{"compound": "Ba2ScO3F", "space_group": "P4/nmm", "system": "-0.8% uniaxial strain along [001]", "method": "HSEsol", "average volume per atom [Å³ per atom]": 16}